Formula & Symmetry & Theory & Atomic volume [Å³ per atom] \\
\hline
InGa4As4Sb & Cm & r2SCAN meta-GGA & 25 \\
orthorhombic CaSnSb2O8 & Cmmm & MACE-MPA-0 (machine-learned potential) & 13 \\
rhombohedral Ba2InRh3O8 & R3m & DFT (PBEsol) & 15 \\
orthorhombic Sc3In2N5 & Immm & DFT-LDA & 11 \\